Within HSE06@PBE, ordered Ga₀.₂₅Al₀.₇₅N(112̄0) surface [P3m1] (thickness t = 4.7 Å) is found to have an ionization energy of 6.28 eV.
Within PBE+D3(BJ), cinnabar cadmium telluride(101̄0) surface [P3₁21] (thickness t = 13.1 Å) is found to have an ionization energy of 4.52 eV. When CdTe (F-43m) is measured, the ionisation energy is 5.8 eV.
Within PBE0@PBE, the (101̄1) facet of lonsdaleite (carbon) (8.7 Å slab, dangling bonds saturated with H) is found to have an ionization energy of 4.22 eV.
A sheet of PtPdSe₂S₂ [Pc] (2 monolayers) was studied in DFT-LDA, where its ionization energy equals 5.25 eV.